## MoCSi (I4mm), As substituting for C, 1 in 9
DFT-r2SCAN results
cell length a: 2.995 Å
c lattice constant: 8.673 Å
⟨d⟩ from the doped site to its 4 NNs: 2.627 Å
change in average atomic volume: 3.278 %

## D03 Mn3Ga
DFT-PBEsol results
remark: not the ground state
net magnetization: 0.73 μ_B/atom
experiment: Mn3Ga (cubic D0_3, Fm-3m): saturation moment per atom 0.133 μB (film, 300 K, on V-buffered MgO, possible atomic disorder)

## FeSnAs (Pmn21), (100) surface, 6.0 Å film
DFT-PBEsol results
remark: doubtful
DOS within ~0.2 eV of EF: 1.022 states/eV per atom

## Fe2Ni, (10-10)-oriented film, ~10 Å slab cut parallel to {211} of the cubic parent structure, with Mn occupying the outermost Fe sites
DFT-PBE results
computed VBM–CBM gap: 0.00 eV